DFT results

Sc₂GaZr₃N₆ (space group C2/m, #12); r2SCAN meta-GGA; electronic density of states near the Fermi level (within about 0.4 eV): 0.231 states/eV per atom; largest normal-mode wavenumber at the simulation cell's Brillouin-zone center: 567.9 cm^-1; ΔE_mix vs. P4/mmm ScZrN₂ and P4/mmm GaZrN₂: 18.07 meV atom⁻¹
V₃MoS₅Se₃ (space group P3m1, #156); r2SCAN meta-GGA; electronic density of states near the Fermi level (within about 0.4 eV): 0.199 states/eV per atom; degree of spin polarisation around EF: -47.38 %; maximum local spin moment: 1.033 μB